Computed values

* tin(II) oxide (SnO), two-dimensional structure, +4% uniaxial strain along a shortest lattice vector: PBE+D3(BJ) electron affinity χ 2.43 eV